DFT results

ωB97M-V//ωB97X-D3(BJ) gives the gas-phase dissociation Ru(allyl)I(CO)2⁻ → RuI(CO)2⁻ + allyl (remark: not checked against measurements) a dissociation energy at 0 K of 1.93 eV.
ωB97M-V//ωB97X-D3(BJ) predicts that gaseous RuCl2(OH)⁺ (triplet, cation of: dichloro(hydroxo)ruthenium) (remark: the singlet is spin-contaminated, so the true gap is probably about twice this) has an electronic energy of the singlet relative to the triplet of 0.31 eV.
r²SCAN-D4//ωB97X-D3(BJ) gives the gas-phase dissociative ionization e⁻ + CoCp(OH2) → Co(OH2) + Cp⁺ + 2 e⁻ (remark: not checked against measurements) a thermochemical threshold energy at 0 K of 11.52 eV.
ωB97M-V//ωB97X-D3(BJ) predicts that gaseous BeCl2 (name: beryllium dichloride) has a Be 2s share of the extra electron's orbital in the relaxed anion of 52 %, a Cl 3p share of the extra electron's orbital in the relaxed anion of 11 %, a share of the extra electron's orbital in the relaxed anion that lies outside the free atoms' occupied shells of 34 % and a root-mean-square radius of the extra electron's orbital in the relaxed anion of 2.3 Å.
HISS gives an O vacancy near the interface of amorphous Al2O3 on amorphous InGa3Zn2O8 (5.1 Å into the amorphous Al2O3 from interface 2, total charge 0, reaction: the O vacancy + H2 → 2 H on its cations) (remark: one path at one site in one model; not checked against measurements) a reverse barrier of 2.07 eV.
LAK gives Nb4B3C2 in Cmcm (r2SCAN structure, axes c < a < b) a ballistic conductance per area (across the (001) plane) of 0.435 ×10¹⁵ S/m², a ballistic conductance per area (across the (100) plane) of 0.427 ×10¹⁵ S/m², a ballistic conductance per area (across the (010) plane) of 0.171 ×10¹⁵ S/m², a ballistic conductance per area (across the (110) plane) of 0.426 ×10¹⁵ S/m², a ballistic conductance per area (across the (101) plane) of 0.417 ×10¹⁵ S/m² and a ballistic conductance per area (across the (011) plane) of 0.433 ×10¹⁵ S/m².
ωB97M-V//r²SCAN+rVV10 predicts that NH2 adsorbed on hydroxylated monoclinic ZrO2(-111), with 4.5 bridging OH per nm² (coverage 0.75 per nm², intact) (remark: not checked against measurements) has an adsorption energy (negative if bound) of -0.99 eV.
ωB97M-V/SMD//B3LYP-D4 gives the aqueous cleavage of the Si-N bond of Si(NHSiH3)2(OH)-NHSiH3 (a cluster model of silicon nitride) by NH3 (3 further explicit waters, etchant at 1 mol/L, associative path) (remark: this method missed its lab check; ωB97M-V's Si-N barriers are far below those from measured etch rates) a Gibbs energy barrier at 25 °C (largest rise from the reactants or any minimum reached first) of 89.4 kJ/mol, a log10 of the Eyring rate per bond in s⁻¹ (25 °C, 1 mol/L of etchant) of -2.9 and a log10 of the second-order Eyring rate constant per bond in L mol⁻¹ s⁻¹ (25 °C, dilute limit) of -2.9.